{"compound": "amorphous InGaZnO4", "system": "O atom (bonded to 2 In and 1 Ga at 1.82 to 2.15 Å), defect-free, quenched sample 4", "method": "r²SCAN with semicore states", "remark": "such values missed their lab check; a learned potential made the glass", "¹⁷O QCC (C_Q) [MHz]": 5.01}